Cu at the Σ5 (001) twist boundary in body-centred cubic Mo, one impurity atom per 0.99 nm²
functional: RPBE
remark: only its sign in r2SCAN was checked against measurements
Rice-Wang embrittlement energy per solute atom, signed negative for embrittlers and positive for cohesion enhancers, solute at its lowest-energy site on either fracture surface: -0.91 eV

gas-phase dissociative electron attachment e⁻ + BMe2(O2CH) → BMe(O2CH) + CH3⁻
functional: B2GP-PLYP-D3(BJ)//ωB97X-D3(BJ)
remark: not checked against measurements
thermochemical onset at 0 K: 3.41 eV

SiH(NMe2)3 adsorbed on TiN(111), with a full layer of O in the places of the next N, coverage 1.08 per nm², intact
functional: r2SCAN+rVV10
remark: an idealized termination; at best metastable, as a reacted form is lower in r2SCAN+rVV10; a bond of the surface opens
distortion energy of the surface on adsorption: 1.70 eV
distortion energy of the adsorbate, E_dist,ads: 0.81 eV
interaction energy between the deformed adsorbate and the deformed surface: -3.96 eV
nonlocal dispersion contribution to the adsorption energy: -0.68 eV

F/α-cristobalite SiO2(101) at a coverage of 4.9 nm⁻², etch step (*O)2SiF2 + CHF3(g) → (*O)SiF3 + *OCHF2 (CHF3 breaking the Si-O back bond; once the site has reacted with 1 HF), 1.63 nm² slab model
functional: transition-state theory on RPBE//r2SCAN+rVV10
remark: r2SCAN+rVV10 missed its lab check on barriers
log base 10 of the number of barrier crossings per second per open site from the gas at 25 °C and 1 Torr: -52.2
log base 10 of the number of barrier crossings per second per open site from the gas at 250 °C and 1 Torr: -29.2
log base 10 of the number of barrier crossings per second per open site from the gas at 600 °C and 1 Torr: -16.7

pristine (010) facet of Pnma NiSi (smallest lattice constant b), C atom (in CH2F; bonded to 2 H and F, and to Si of the surface) of reacted CH2F2 (split into CH2F (on Si) and F (on Si)), coverage = 0.89/nm2
functional: RPBE ΔSCF on r2SCAN+rVV10 geometries
remark: its lab check passed, but had no case like this; the thin slab distorts; the surface is metastable, as it has a lower form; other products may be lower
binding energy Eb of the carbon 1s level with respect to the Fermi energy after calibration to one experimental line: 285.44 eV

nitrogen incorporated in place of oxygen in an amorphous InGaZnO4 network quenched at 3 kelvin per picosecond, O site originally coordinated by Ga (1.82 Å), Zn (1.91 Å) and In (2.07 Å), EF at the CBM, referenced to ½N2 and ½O2
functional: HISS
remark: a learned potential made the glass; not checked against measurements, and a related check on crystals missed; one site in one model
formation energy of the defect in the +1 charge state: 6.07 eV
formation energy of the defect in the -1 charge state: 3.88 eV

amorphous Al2O3 with 7.2 OH per nm², MoCl5 adsorbed on a full inhibitor layer of methanethiol (bound by MeSH + OH* → CH3S* + H2O; 4.5 per nm²), 1.11 nm² cell
functional: transition-state theory on rev-vdW-DF2//r2SCAN+rVV10
remark: not checked against measurements; one patch of a glass that a learned potential made; the slab has a lower form; with estimated vibrations
Ea(molecular desorption, 400 °C) in the Arrhenius rate law: 1.32 eV
log10 of the molecular desorption rate constant in s⁻¹ at 250 °C: 6.7
log10 of the molecular desorption rate constant in s⁻¹ at 400 °C: 9.6
log10 of the molecular desorption rate constant in s⁻¹ at 550 °C: 11.4

monoclinic (P21/c) HfO2 with Er on 6.25% of the cation sites and compensating vacancies on 1.56% of the O sites, clamped to the polar phase's (001) plane at +2% biaxial strain, in its own lowest orientation, one quasi-random Hf30Er2O63 cell
functional: r2SCAN+rVV10
average QTAIM atomic charge of Er: 2.21 e
average QTAIM atomic charge of Hf: 2.72 e
average QTAIM atomic charge of O: -1.36 e

amorphous HfO2 with 6.7 OH per 100 Å² of surface, reaction O-H* + Ru(tmm)(CO)3 → O-Ru(CO)3(tmm·H)* (Ru(tmm)(CO)3 = tricarbonyl(trimethylenemethane)ruthenium), slab cell with a surface area of 1.19 nm²
functional: HSE06-D3(BJ)//r2SCAN+rVV10
remark: not checked against measurements; one patch of a glass that a learned potential made
reaction energy to the adsorbed products, relative to the separated reactants: -0.58 eV

amorphous silicon oxycarbide with 9% C and no H (modelled as Si42C10O64), one H2 molecule, at one cell's bottleneck, in a ring of 7 Si and 7 O atoms, centred 2.3 Å from the nearest atom of the undisturbed glass, closest contact H to O 2.21 Å
functional: r2SCAN+rVV10
remark: not checked against measurements; the glass is a bond-switching model
activation energy of permeability (peak of the lowest-barrier path across the glass, gas-phase reference): 0.20 eV
diffusion activation energy ED (maximum along the most favourable pathway through the glass, measured from the most stable site): 0.34 eV
zero-point contribution to the permeation barrier: 0.12 eV

gas-phase reaction BMe2(NEtMe) → BHMe2 + MeN=CHMe
functional: ωB97M(2)//PBE0-D3(BJ)
remark: not checked against measurements
enthalpy of reaction at 298 K: 210.2 kJ mol⁻¹

Si(111) with one H bonded to every outermost Si atom, etch step (*Si)SiHF2 → *SiH + SiF2(g) (SiF2 leaving), A = 1.15 nm² per surface cell
functional: r2SCAN+rVV10
remark: this method missed its lab check on barriers
kinetic barrier: 2.27 eV
Ea,rev (from the adsorbed products): 0.71 eV

diamond (C), substitutional cerium atom, charge state 0, defect concentration 1×10²⁰ cm⁻³, T = 300 K, within the RTA
functional: HSE06 (partly with r2SCAN force constants) + T-matrix and Boltzmann transport
remark: the same calculation in r2SCAN missed its lab check; from a small supercell, whose images affect the defect strongly
phonon frequency at 50% thermal conductivity accumulation: 12 THz
phonon mean free path (MFP) at which cumulative κ reaches 50% of the total: 140 nm

metal–ferroelectric–metal stack (P4mm BaTiO3 (001) film, RuO2 (110) electrodes with O termination, short-circuited), 11 cation planes thick, ending in TiO2, rutile RuO2 strained to fit the film, abrupt single-domain model
functional: spin-polarized r2SCAN+rVV10 on geometries relaxed without spin
remark: the same calculation in r2SCAN+rVV10 missed its lab check; sensitive to spin; includes any change in the interface's bonding
Φn(P away from electrode) − Φn(P toward electrode): 0.04 eV

cubic Y2O3 (space group Ia-3), vacancy of O next to a vacancy of O, charge -1, spin 1/2, about C2 symmetry, nucleus: O with 4 Y at 2.22 to 2.32 Å, 4.58 Å from the atom with the most spin, mean of 2 alike
functional: DFT-HSE06
¹⁷O isotropic hyperfine coupling constant: -4.62 MHz
oxygen-17 anisotropic hyperfine constant b, defined by A∥ = a + 2b: -0.83 MHz
¹⁷O CQ: -0.68 MHz
asymmetry parameter η: 0.45
integrated spin magnetization in the atom's Voronoi volume: 0.021 electrons
s-orbital spin population in the atom's PAW sphere: 0.001 electrons

wurtzite-type AlN with scandium on 16.7% of the cation sites, filling adjoining basal planes sequentially, Al40Sc8N48 cell relaxed to zero stress, spatially uniform P reversal passing through the layered hexagonal configuration
functional: DFT-PBEsol
remark: not checked against measurements
ferroelectric switching barrier: 128.2 meV per formula unit
energy of the switched state referenced to the as-built state, dopants staying on the same sites: -0.1 meV per formula unit